Simulation summary

compound & symmetry & system & theory & remark & result \\
\hline
FeSi-type RuSi & P213 & Se on Si's site, with the pure elements as reservoirs & hybrid DFT (HSE06) & an unsure finite-size correction; not checked against measurements & formation energy with Fermi level in mid gap 2.83 eV; most stable charge with Fermi level in mid gap 2 e; formation energy with Fermi level at valence band top (charge +2) 2.08 eV; formation energy with Fermi level at valence band top (charge +1) 2.47 eV \\
3R-MoS2 & R3m & Mg substitutional on Mo, μ_i = μ_i(pure element) for every species & r²SCAN+rVV10 with HSE06 band edges & a lower state may be missing; not checked against measurements & formation energy with Fermi level in mid gap 3.11 eV; most stable charge with Fermi level in mid gap -1 e \\
B4C & Cm & As substitutional on C, substitutional 2a site bonded to 6 B, mean bond length at the site 1.74 Å, atoms exchanged with the pure elemental phases & r²SCAN with HSE06 band edges & not converged with the cell's size; not checked against measurements & formation energy with Fermi level in mid gap 3.02 eV; most stable charge with Fermi level in mid gap 1 e \\
α-Al2O3 & - & C substitutional on O, μ_i = μ_i(pure element) for every species & r²SCAN with HSE06 band edges & not checked against measurements & formation energy with Fermi level in mid gap 9.78 eV; most stable charge with Fermi level in mid gap -1 e \\
CuAu-ordered GaAlAs2 & - & interstitial Au atom, chemically ordered alloy, elemental reservoirs (Δμ_i = 0 for all species) & hybrid DFT (HSE06) & a lower state may be missing; not checked against measurements & formation energy with Fermi level in mid gap 2.39 eV; most stable charge with Fermi level in mid gap 1 e; formation energy with Fermi level at valence band top (charge +1) 1.46 eV; formation energy with Fermi level at valence band top (charge -1) 4.06 eV \\
alpha-Si3N4 & P31c & Mn on Si's site, on the 6c site with 4 N neighbours at a mean 1.74 Å, with the pure elements as reservoirs & rev-vdW-DF2 with HSE06 band edges & not checked against measurements & formation energy with Fermi level in mid gap 3.24 eV; most stable charge with Fermi level in mid gap -1 e \\
3C-SiC & - & Er substitutional on Si, μ_i = μ_i(pure element) for every species & rev-vdW-DF2 with HSE06 band edges & not converged with the cell's size; the guest's 4f shell is frozen; not checked against measurements & formation energy with Fermi level in mid gap 4.24 eV; most stable charge with Fermi level in mid gap -1 e \\
o-HfO2 & Pca2_1 & interstitial Au atom, μ_i = μ_i(pure element) for every species & rev-vdW-DF2 with HSE06 band edges & a lower state may be missing; not checked against measurements & formation energy with Fermi level in mid gap 7.33 eV; most stable charge with Fermi level in mid gap 1 e \\
HfZrO4 & P2_1 & Y substitutional on Zr, chemically ordered alloy, elemental reservoirs (Δμ_i = 0 for all species) & hybrid DFT (HSE06) & a hybrid suits this metal reservoir poorly; not checked against measurements & formation energy with Fermi level in mid gap 0.50 eV; most stable charge with Fermi level in mid gap -1 e; formation energy with Fermi level at valence band top (charge +1) 1.78 eV; formation energy with Fermi level at valence band top (charge -1) 3.37 eV \\
Dy2O3 & Ia-3 & In on Dy's site, on the 8a site with 6 O neighbours at a mean 2.28 Å, with the pure elements as reservoirs & rev-vdW-DF2 with HSE06 band edges & the guest's 4f shell is frozen; not checked against measurements & formation energy with Fermi level in mid gap 5.04 eV; most stable charge with Fermi level in mid gap 0.00 e \\
Cu2O & Pn-3m & Cr on Cu's site, with the pure elements as reservoirs & rev-vdW-DF2 with HSE06 band edges & not checked against measurements & formation energy with Fermi level in mid gap 0.19 eV; most stable charge with Fermi level in mid gap 0.00 e \\
In3AlAs4 & P-43m & Hf substitutional on In, chemically ordered alloy, elemental reservoirs (Δμ_i = 0 for all species) & hybrid DFT (HSE06) & a hybrid suits this metal reservoir poorly; not checked against measurements & formation energy with Fermi level in mid gap -0.26 eV; most stable charge with Fermi level in mid gap 1 e; formation energy with Fermi level at valence band top (charge +1) -0.78 eV \\
Al7BN8 & Cm & Zr on B's site, an ordered alloy, with the pure elements as reservoirs & r²SCAN with HSE06 band edges & not converged with the cell's size; not checked against measurements & formation energy with Fermi level in mid gap -2.41 eV; most stable charge with Fermi level in mid gap 1 e \\
tetragonal BaTiO3 & P4mm & Si on Ti's site, with the pure elements as reservoirs & rev-vdW-DF2 with HSE06 band edges & the perfect host is probably unstable at 0 K; not checked against measurements & formation energy with Fermi level in mid gap 2.44 eV; most stable charge with Fermi level in mid gap 0.00 e \\
zinc-blende AlP & F-43m & interstitial F, with the pure elements as reservoirs & hybrid DFT (HSE06) & a lower state may be missing; not checked against measurements & formation energy with Fermi level in mid gap -2.31 eV; most stable charge with Fermi level in mid gap -1 e; formation energy with Fermi level at valence band top (charge +1) -2.60 eV; formation energy with Fermi level at valence band top (charge -1) -1.17 eV \\
2H-WSe2 & P6_3/mmc & Cr substitutional on W, μ_i = μ_i(pure element) for every species & hybrid DFT (HSE06) & a hybrid suits this metal reservoir poorly; not checked against measurements & formation energy with Fermi level in mid gap 1.09 eV; most stable charge with Fermi level in mid gap 0.00 e; formation energy with Fermi level at valence band top (charge 0) 1.09 eV; formation energy with Fermi level at valence band top (charge -1) 2.05 eV \\